When a Hf atom (in a molecule with no bond to the surface; bonded to 4 O) of intact adsorbed Hf(OtBu)4 on hydroxylated α-Al₂O₃(0001) surface with 15.3 bridging OH groups per nm² (surface coverage 0.73 nm⁻²) is calculated with PBEsol ΔSCF on r2SCAN+rVV10 geometries (remark: its lab check passed, but had no case like this; its calibration, in a metal, may not carry over; less sure for a transition metal in a compound), the Hf 4f7/2 BE (vs. E_vac of the adsorbate-free surface, one-point calibration to experiment) is 20.23 eV.
When a surface Hf atom (bonded to 6 O, and to N of the adsorbate; 1.5 Å below the adsorbate-free surface's top heavy atom; one of 2 alike) beside intact adsorbed W(NtBu)2(NMe2)2 on hydroxylated (-111) face of monoclinic-phase HfO₂ bearing 2.3 terminal and 2.3 bridging OH groups per square nanometer (surface coverage 0.57 nm⁻²) is calculated with r2SCAN ΔSCF on r2SCAN+rVV10 geometries (remark: its lab check passed, but had no case like this; its calibration, in a metal, may not carry over; at best metastable, as a reacted form is lower; less sure for a transition metal in a compound), the Hf 4f7/2 BE (vs. E_vac of the adsorbate-free surface, one-point calibration to experiment) is 21.27 eV.
When a Hf atom (bonded to 4 N, and to N of the surface) of intact adsorbed Hf(NEtMe)4 on bare TiN (100) substrate (surface coverage 0.56 nm⁻²) is calculated with RPBE ΔSCF on r2SCAN+rVV10 geometries (remark: its lab check passed, but had no case like this; its calibration, in a metal, may not carry over; less sure for a transition metal in a compound), the Hf 4f7/2 core-level binding energy relative to EF (calibrated against one experimental peak) is 15.96 eV.
When a Hf atom (bonded to 4 F, and to 2 O of the surface) of intact adsorbed HfF4 on OH-terminated m-ZrO₂(-111) (4.5 bridging OH nm⁻²) (surface coverage 0.75 nm⁻²) is calculated with HSE06 ΔSCF on r2SCAN+rVV10 geometries (remark: its lab check passed, but had no case like this; its calibration, in a metal, may not carry over; a bond of the surface opens; less sure for a transition metal in a compound), the Hf 4f7/2 BE (vs. E_vac of the adsorbate-free surface, one-point calibration to experiment) is 22.14 eV.
When a Hf atom (bonded to 4 Cl, and to 2 O of the surface) of intact adsorbed HfCl4 on bare β-Ga2O3(010) (coverage 0.73 per nm²) is calculated with HSE06 ΔSCF on r2SCAN+rVV10 geometries (remark: its lab check passed, but had no case like this; the surface is metastable, as it has a lower form; its calibration, in a metal, may not carry over; at best metastable, as a reacted form is lower; a bond of the surface opens; less sure for a transition metal in a compound), the Hf 4f7/2 BE (vs. E_vac of the adsorbate-free surface, one-point calibration to experiment) is 23.11 eV.
We ran PBEsol ΔSCF on r2SCAN+rVV10 geometries on a Hf atom (in C6H18HfN3; bonded to 3 N, and to 3 O of the surface) of reacted Hf(NMe2)4 (split into C6H18HfN3 (on O and Ti) and C2H6N (on Ti)) on clean rutile TiO₂(110) surface (surface coverage 0.87 nm⁻²) (remark: its lab check passed, but had no case like this; its calibration, in a metal, may not carry over; other products may be lower; less sure for a transition metal in a compound) and found that its Hf 4f7/2 BE (vs. E_vac of the adsorbate-free surface, one-point calibration to experiment) is 21.68 eV.